DFT results

orthorhombic SrMg$_{5}$In$_{2}$(010) surface in Immm, 13.0 Å thick | HSEsol | work function 3.6 eV
orthorhombic NbNiGe(100) surface in Pnma, 12.5 Å thick | r2SCAN+rVV10 | work function 4.9 eV
monoclinic Ta$_{4}$In(100) surface in C2/m, 20.3 Å thick | HSE06 hybrid DFT | work function 4.3 eV
Mg2TiAu3 in P4/mmm, (101) surface, 9.1 Å film | DFT (PBEsol) | work function 4.0 eV
Hf$_{3}$RhCo$_{2}$Al$_{3}$, thin film exposing the (10$\bar{1}$0) face, about 12 Å thick, orientation given in the ordered crystal's axes, with niobium in place of the outermost hafnium | DFT (PBEsol) | work function 4.3 eV
hexagonal CaCuBi(10$\bar{1}$0) surface in P$\bar{6}$2m, 18.6 Å thick | vdW-DF3-opt1 (remark: doubtful) | work function 2.7 eV
tetragonal AgIn$_{4}$(110) surface in I4/m, 4.9 Å thick | mTASK | work function 4.1 eV
SrLa$_{4}$Pt$_{4}$, thin film exposing the (100) face, about 10 Å thick, orientation given in the ordered crystal's axes, with yttrium in place of the outermost lanthanum | v2-sregTM | work function 3.2 eV
tetragonal ordered Zr$_{0.25}$Ti$_{0.75}$N(100) surface in I4/mmm, 6.5 Å thick | DFT-LDA | work function 3.1 eV
AuCu2 in I41/amd, (001) surface, 5.7 Å film | DFT (PBEsol) | work function 4.9 eV
monoclinic TaRh(001) surface in P2/m, 11.3 Å thick | DFT (PBEsol) | work function 4.6 eV
Sc$_{3}$Sb$_{2}$Te, thin film exposing the (010) face, ~12 Å thick ({110} of the parent cubic lattice) | optB88-vdW | work function 4.3 eV
Zr2Zn3 in Fdd2, (100) surface, 9.3 Å film | DFT (PBEsol) | work function 3.8 eV
tetragonal FeCu$_{2}$Al$_{4}$(101) surface in I4/mmm, 11.5 Å thick | WC | work function 4.4 eV
cubic Y$_{6}$In$_{2}$N(111) surface in Fm$\bar{3}$m, 5.5 Å thick | r2SCAN meta-GGA | work function 3.7 eV
trigonal YSc$_{2}$S$_{3}$(11$\bar{2}$0) surface in P$\bar{3}$m1, 5.6 Å thick | DFT-LDA | work function 3.1 eV
rhombohedral RuPt(10$\bar{1}$1) surface in R$\bar{3}$m, 9.3 Å thick | HSE06 hybrid DFT | work function 5.3 eV
tetragonal Ba$_{2}$Zn(110) surface in I4/mmm, 14.3 Å thick | DFT-LDA | work function 1.2 eV
HfNbTi2C4 in Cm, (010) surface, 7.8 Å film | r2SCAN+D3(BJ)-ATM | work function 3.8 eV
monoclinic Sr$_{3}$Ir$_{2}$Ga$_{4}$(010) surface in C2/m, 4.5 Å thick | r2SCAN meta-GGA | work function 2.8 eV
Ti4PtZn, (101) film, about 9 Å thick, with Nb for the outermost Ti | DFT (PBEsol) | work function 3.7 eV
tetragonal Zr$_{4}$FeCu$_{3}$(110) surface in P4/mmm, 11.3 Å thick | r2SCAN meta-GGA (remark: doubtful) | work function 3.8 eV
rhombohedral HfZr$_{2}$NbN$_{4}$(11$\bar{2}$0) surface in R3m, 7.9 Å thick | r2SCAN meta-GGA | work function 3.2 eV
orthorhombic Fe$_{5}$B$_{2}$(100) surface in Cmmm, 4.3 Å thick | DFT (PBEsol) | work function 4.5 eV